DFT results

| compound | case | theory | remark | C_Q(¹⁷O) [MHz] |
|---|---|---|---|---|
| amorphous mixed oxide of indium, gallium and zinc in the atomic proportions 1:2:1 | O atom (bonded to 2 In, 1 Ga and 1 Zn; 2.93 Å from the defect) at interstitial H (charge +1; as a hydroxyl; nearest metals Ga at 2.5 Å, In at 2.7 Å, In at 3.0 Å, Zn at 3.0 Å and Ga at 3.1 Å) | HSE06 on r2SCAN geometries | such values missed their lab check; a learned potential made the glass | -2.19 |
| non-crystalline Ga-Zn oxide of metal composition Ga:Zn = 5:1 | O atom (bonded to 2 Ga and 1 Zn; 2.98 Å from the defect) at an O vacancy holding one H (charge +1; as H on metal; the missing O was bonded to 3 Ga; nearest metals Ga at 1.8 Å, Ga at 2.3 Å, Ga at 3.1 Å, Zn at 3.1 Å and Ga at 3.5 Å) | HSE06 on r2SCAN geometries | such values missed their lab check; a learned potential made the glass | 6.09 |